DFT results

1. PtCuAl2 [P4mm, no. 99]: BLYP DOS within ~0.4 eV of EF 0.312 states/eV per atom
2. MoReS4 [Pmma, no. 51], freestanding sheet, 2 layers: PBE+D3(BJ) mean nearest-neighbor separation 2.388 Å, separation of the outermost nuclei along the surface normal 9.340 Å, mean interlayer distance 6.045 Å
3. GaAlPSb [Cm, no. 8], neutral Al on the Ga site (Al_Ga), under -1.5% of biaxial strain in the (10-10) plane (on the ordered crystal's own axes), 36-atom cell: DFT (PBEsol) mean outward relaxation of the nearest neighbours around the defect 0.010 Å, maximum atomic displacement in the host lattice 0.035 Å
4. Si3GeO8 [C2/m]: PBE0@PBE calculated band-gap energy 6.77 eV
5. Pb5S4Se [I4/mmm, no. 139], (100)-oriented surface, 8.3 Å film: HSE06 hybrid DFT calculated band-gap energy 1.64 eV
6. tetragonal yttrium oxide chloride [P4/nmm, no. 129]: PBE0@PBE calculated band-gap energy 7.46 eV
7. In2ScGa2AlN6 [Cm, no. 8]: RPBE average electron effective mass 0.21 m_0
8. Al3PAs2 [P3m1], (11-20) surface, 8.0 Å film: r²SCAN+D3(BJ) EA 4.22 eV
9. Ti5NbN6 [C2/m], (100) surface, 13.5 Å film: DFT (PBEsol) DOS within ~0.2 eV of EF 0.396 states/eV per atom
10. tetragonal hafnium(IV) oxide, (100)-oriented surface, 5.3 Å film: LAK VBM depth below vacuum 4.94 eV
11. Al2PAs [R3m, no. 160], (11-20)-oriented surface, 9.9 Å film: HSE03 VBM depth below vacuum 5.84 eV
12. L12 Ni3Fe, (111)-oriented surface, 10.2 Å film: WC magnetization M 1.23 μ_B/atom